Simulation summary

formula; space group; system; theory; density of states within about 0.2 eV of the Fermi level [states/eV per atom]; energy relative to the unstrained cell [meV/atom]; mean in-plane stress, positive in tension [GPa]
LaAg2Al2; I4/mmm; +1.5% biaxial strain in the (110) plane, other dimensions held; r²SCAN; 0.582; 5.337; 2.511